We ran r2SCAN-D4/SMD//B3LYP-D4 on H3PO4-mediated Si–N bond cleavage in the Si(NH2)2F-NH2 cluster model of SiN_x in water (1 M etchant, 3 more waters treated explicitly, associative channel) (remark: this method missed its lab check; in ωB97M-V/SMD it lies below a neighboring minimum, so is no barrier from that side) and found that its ΔG(TS4) vs. separated reactants (H transfer, 25 °C) is -71.4 kJ mol⁻¹.
When water-induced Si-C bond scission in the SiF3-CH2SiH3 cluster model of SiC or SiCO in aqueous solution (associative reaction in pure water with 3 more waters included explicitly) is calculated with ωB97M-V/C-PCM//B3LYP-D4 (remark: this method missed its lab check), the relative Gibbs energy of the post-reaction complex (25 °C, separated reactants as zero) is -35.9 kJ mol⁻¹.
We ran r2SCAN+rVV10//rev-vdW-DF2 on NH2 on Ru(0001) at an initial Cp coverage of 1.9 nm⁻² (supercell area of 1.59 nm²) (remark: the same calculation in rev-vdW-DF2 missed its lab check on clean surfaces; the clean surface's cell may differ in width) and found that its weakening of adsorption relative to the clean surface (positive if weaker) is 0.10 eV.
When the band of the bend of OH bonded to two Hf (the 2nd highest in wavenumber of 5 such; one mode per cell) at the reacting site after the step O-H* + HfCl4 → O-HfCl3* + HCl on hydroxylated m-HfO2(001) with 7.6 bridging OH/nm² (1.1 nm² surface cell) is calculated with DFT (PBEsol) (remark: not checked against measurements; the product may have lower forms), the infrared intensity per cell for polarization perpendicular to the surface is 0.7 km/mol.